Calculations on PdH [Fm-3m] with r²SCAN yield a min ω_opt(Γ) of -243 cm⁻¹ and a highest zone-centre vibrational wavenumber excluding the longitudinal-optical (LO) shift of -243 cm⁻¹.
Calculations on K2BaI4 [I-42d, no. 122] with r2SCAN+rVV10 yield a magnetization M of 0.00 μ_B/atom.